compound, space group, method, result
PdSbSe4, "C2/m, monoclinic", r2SCAN+rVV10, interband ε_2 averaged over 800–2500 nm 15
Sc4CCl5, C2/m, r2SCAN, cell volume per atom 20 Å³ per atom